| Compound | Theory | Remark | Fragmentation energy at 0 K [eV] |
|---|---|---|---|
| gas-phase dissociation GeMe2(tBu)⁺ → GeMe2 + tBu⁺ | ωB97M-V//ωB97X-D3(BJ) | not checked against measurements; a structure keeps a stray imaginary mode | 2.17 |
| gas-phase dissociation Si(nPr)F2⁺ → Si(nPr)F + F⁺ | ωB97M-V//ωB97X-D3(BJ) | not checked against measurements | 15.45 |
| Cl⁻ + RuCl2 dissociation channel of isolated RuCl3⁻ | ωB97M-V//ωB97X-D3(BJ) | not checked against measurements | 2.57 |
| the gas-phase dissociation SiMe3(NMe2)⁺ → SiMe3⁺ + NMe2 | ωB97M-V//ωB97X-D3(BJ) | not checked against measurements | 2.66 |
| gas-phase dissociation FeH2(CO)⁺ (rearranged) → FeH2 + CO⁺ | ωB97M-V//ωB97X-D3(BJ) | not checked against measurements | 8.11 |
| NH2⁻ + PH fragmentation channel of gas-phase PH(NH2)⁻ | ωB97M-V//ωB97X-D3(BJ) | not checked against measurements | 3.27 |
| gas-phase elimination of atomic chlorine from HfH2Cl⁺ yielding HfH2⁺ | ωB97M-V//ωB97X-D3(BJ) | not checked against measurements | 5.06 |
| the gas-phase dissociation Si(OH)(OEt)2⁻ → Si(OEt)2⁻ + OH | ωB97M-V//ωB97X-D3(BJ) | not checked against measurements | 5.07 |